Simulation summary

Compound  Case  Method  Remark  Highest harmonic wavenumber of H [cm^-1]  H Bader charge [e]
hydrogen-occupied oxygen vacancy (one H) in a-In-Ga-Zn-O, metal atomic ratio In:Ga:Zn = 2:1:1  charge -1, H coordinated by Zn at 1.66 Å and In at 1.98 Å, nearest-neighbour O of H at 2.42 Å  DFT (r2SCAN)  a learned potential made the glass; this method's wavenumbers just missed their lab check  1396  -0.46